First-principles data

δ-tungsten mononitride (No. 187) / SCAN / density of states within about 0.4 eV of the Fermi level: 0.499 states/eV per atom
ordered Ga0.5Al0.5P0.5Sb0.5 (No. 160), neutral Sb-on-Ga antisite defect (Sb(Ga)), 28-atom cell / DFT-PBE / density of states within about 0.4 eV of the Fermi level: 0.071 states/eV per atom